DFT results

ZnHfO3 in R-3 / DFT (r2SCAN) / incompressibility 173 GPa
Fe2TiSi in Fm-3m, temperature: 300, doping: 20 / a constant relaxation time in r2SCAN / constant-relaxation-time thermoelectric power for 10²⁰ electrons/cm³ at 300 K -370 μV/K / p-type Seebeck coefficient S (CRTA, p = 10²⁰ cm⁻³, T = 300 K) 145 μV/K
SrHfO3 in Pnma / DFT (r2SCAN) / D_calc 7.64 g/cm³ / energy relative to the most stable decomposition products -49 meV per atom / atomisation energy per atom 6.99 eV/atom [lab value: density 7.6 g/cm³ (orthorhombic perovskite)]
Bi3Te in Pmm2 / r2SCAN+rVV10 / D_calc 9.29 g/cm³ / energy relative to the most stable decomposition products 93 meV per atom / atomisation energy per atom 2.56 eV/atom / electronic DOS g(E_F) 0.73 per eV per atom
LaHf4N6 in C2/m / DFT (r2SCAN) / volume 13.7 Å³/atom
Rh36PtSn23 in R3 / DFT (r2SCAN) / volume 17.7 Å³/atom
PbCu2SiS4 in P3221 / hybrid DFT (HSE06) / calculated smallest direct band-gap energy E_g,dir 2.55 eV
Mg2Pt3In in Cmmm / r2SCAN+rVV10 / equilibrium crystal shape (ECS) elongation 1.02 / flatness of the Wulff construction 1 / weighted surface energy of the Wulff shape 1.526 J/m^2 / formation energy of a 5 nm nanoparticle -0.592 eV/atom / sphericity of the equilibrium crystal shape 0.92
ordered Sr0.25Ca0.75NiS2O8 in C2 / HSEsol (remark: the magnetic order is undecided) / maximum local magnetic moment 1.73 Bohr magnetons / magnetisation μ_0M 0.00 T / E(lowest non-FM order) − E(FM) -2 meV per magnetic atom
PbSbO2I in I4mm, (114) surface / r2SCAN+rVV10 / E_surf 0.43 J/m^2
Y3CrC3 in Cmcm / r2SCAN+rVV10 / net spin moment 0.08 μ_B/atom
Ca5In3 in I4/mcm / DFT (r2SCAN) (remark: the magnetic order is undecided) / maximum local magnetic moment 0.08 Bohr magnetons / magnetisation μ_0M 0.00 T / spin polarization ratio at the Fermi energy (absolute value) 7 %
YHf3Ir2(100) surface in Fd-3m / DFT (r2SCAN) / E_surf 1.72 J/m^2
Bi2OTe2 in P4/nmm / r2SCAN+rVV10 / volume 28.1 Å³/atom
DyInO3 in P63cm, (11-20) surface / DFT (r2SCAN) (remark: 4f levels left out) / IP 5.98 eV
ZrSnO3 in R-3, interstitial S / r2SCAN+rVV10, against HSE06's band edges / energy of the defect's acceptor level (E_VBM = 0) 1.08 eV / deepest defect level measured from the nearest band edge 1.08 eV